Calculations on CdI2-type CoI2 with r²SCANh yield a theoretical min. direct gap of 2.34 eV.